DFT results

crystal & space group & case & functional & remark & result \\
\hline
monoclinic hafnium oxide & P2$_{1}$/c, No. 14 & Y substitutional on Hf adjacent to a H interstitial, charge +1, spin 1/2, about C1 symmetry, nucleus: H with 1 O at 0.98 Å and 1 Hf at 2.35 Å, part of the defect, 2.82 Å from the atom with the most spin & DFT-HSE06 & - & isotropic ¹H hyperfine coupling a -0.53 MHz; axial ¹H hyperfine coupling b (A∥ = a + 2b) 2.87 MHz; net spin on the atom (in its Voronoi cell) -0.001 electrons \\
antipolar orthorhombic (Pbca) HfO2 with In on 6.25% of the cation sites and compensating vacancies on 1.56% of the O sites & - & clamped to the polar phase's (111) plane at -2% biaxial strain, in its own lowest orientation, one quasi-random Hf30In2O63 cell & r²SCAN+rVV10 & not checked against measurements & energy relative to the polar Pca21 film -14.6 meV per formula unit \\
beta-gallium oxide & C2/m, No. 12 & In substitutional on Ga adjacent to an O interstitial, charge -2, on the O site with 3 Ga at 1.84 to 1.94 Å and the Ga site with 6 O at 1.94 to 2.07 Å, atom: Ga with 5 O at 1.88 to 1.94 Å, 1.9 Å from the defect & PBEsol ΔSCF on r²SCAN geometries & such values missed their lab check, which had only other elements & core-level Ga 2p binding-energy shift (relative to the same site in the perfect crystal) -1.11 eV; core-level Ga 2p binding-energy shift (relative to the mean over Ga's sites in the perfect crystal) -1.05 eV \\
gallium nitride & F$\bar{4}$3m, No. 216 & under [111] uniaxial tensile stress & DFT-r2SCAN & - & transverse strain (perpendicular to the load and to [1-10], at 1% tensile strain) -0.2 %; transverse strain (perpendicular to the load and to [1-10], at 2.5% tensile strain) -0.4 %; transverse strain (perpendicular to the load and to [1-10], at 5% tensile strain) -0.8 %; transverse strain (perpendicular to the load and to [1-10], at 7.5% tensile strain) -1.0 %; transverse strain (perpendicular to the load and to [1-10], at 10% tensile strain) -1.2 %; transverse strain (perpendicular to the load and to [1-10], at 12.5% tensile strain) -1.2 % \\
germanium interstitial (Ge_i) in the vicinity of the interface between HfO$_{2}$/SiO$_{2}$ and Si$_{0.75}$Ge$_{0.25}$(001) coherently strained to silicon & - & 1.4 Å into the amorphous SiO2 from interface 4, the lower (001) face of Si0.75Ge0.25 against SiO2, bonded to 3 O at charge +2, bonded to 1 H + 1 O + 2 Si at charge 0, Fermi level at the VBM of Si0.75Ge0.25, against Ge & DFT-HSE06 & one site in one model; the defect moves or rebonds away from this site; not converged with the cell's size; not checked against measurements & formation energy (charge 0) 0.57 eV \\
indium gallium oxide (amorphous, 1 In per 2 Ga) & - & O atom (bonded to 3 In; 3.33 Å from the defect) at an O vacancy holding two H (charge 0; as two H on metals; the missing O was bonded to 1 In and 2 Ga; nearest metals Ga at 2.0 Å, Ga at 2.2 Å, In at 2.3 Å, Ga at 2.8 Å and Ga at 3.5 Å) & DFT-r2SCAN & such values missed their lab check; a learned potential made the glass & quadrupole coupling C_Q of ¹⁷O 4.94 MHz; field-gradient asymmetry η 0.25 \\
interstitial Mo in amorphous La$_{2}$Si$_{2}$O$_{7}$ & - & Fermi level at the middle of the band gap & PBEsol on r²SCAN geometries & not checked against measurements; a learned potential made the glass; a higher charge may be more stable & most stable charge state 4 e \\
Pca2₁ Hf$_{0.5}$Zr$_{0.5}$O$_{2}$ with 3.12% Ba on cation sites, compensated by vacancies on 1.56% of O sites & - & (111) film, -3% biaxial strain, Zr$_{16}$Hf$_{15}$BaO$_{63}$ SQS cell, homogeneous polarization switching via Pbcm with O crossing the cation planes & HSE06 on r²SCAN+rVV10 geometries & - & computed band gap (at the transition state) 5.2 eV \\